Ti2Ta2Ru3Cu (11-20) (space group R3m) (8.7 Å film) was studied in r²SCAN+D3(BJ)-ATM, where its calculated bandgap energy equals 0.00 eV.

Zr4Rh3Co (space group Pm) was studied in PBEsol, where its N(E) within ~0.4 eV of EF equals 0.661 states/eV per atom.

A substitutional Pt impurity at the Ag site in Y3Ag3SnSe8 (space group R-3m) (1 in 6) was studied in LDA (remark: doubtful: it includes the strain energy of another functional's geometry), where its substitution energy E_sub equals 0.77 eV.

The (010) surface of Sr2Cu2HfSe5 (space group C2/m) (8.0 Å film) was studied in PBEsol, where its ionisation energy equals 4.57 eV.